Calculated properties

Formula & Space group & Case & Method & Remark & CBM depth below vacuum [eV] & lab value \\
\hline
As$_2$Te$_3$ & C2/m, no. 12 & two-dimensional crystal, 4-layer slab & LDA & - & 4.55 & - \\
ScTe2Sb3Se & R3m & (11-20) surface, 8.3 Å film & r²SCAN+D3(BJ)-ATM & - & 4.20 & - \\
ordered Ga$_{0.2}$Al$_{0.8}$As(100) surface & Imm2, no. 44 & 6.0 Å thin film & GGA-PBEsol & - & 5.09 & - \\
monoclinic InGaO$_3$(100) surface & C2/m, no. 12 & 12.7 Å thin film & TPSS & - & 4.69 & - \\
In$_2$AlAs$_3$(100) surface & I-4m2, no. 119 & 8.5 Å thin film & r²SCAN & - & 3.93 & - \\
α-SnO & P4/nmm & sheet, 3 layers & r²SCAN+rVV10 & - & 3.84 & SnO (P4/nmm): electron affinity = 3.8 eV (printed film about 4 nm thick, UPS) \\
GaAlN2 & P3m1 & (11-20) surface, 7.9 Å film & PBE+D3(BJ) & - & 3.52 & - \\
Hg$_2$ZnTe$_3$(010) surface & Imm2, no. 44 & 6.9 Å thin film & HSEsol & - & 4.00 & - \\
BaPbH$_6$(11-20) surface & R-3m, no. 166 & 10.9 Å thin film & WC & - & 4.51 & - \\
Sb2SSeTe & R3m & two-dimensional (2D) nanosheet, 1 layer thick & PBE+D3(BJ) & doubtful & 4.89 & - \\
α-quartz SiO$_2$(0001) surface & - & 9.1 Å thin film & GGA-PBE & - & 4.35 & SiO2 (amorphous): electron affinity = 0.9 eV (298 K) \\
Ga2PAs & P3m1 & (11-20) surface, 3.9 Å film & LDA+SOC & - & 4.05 & - \\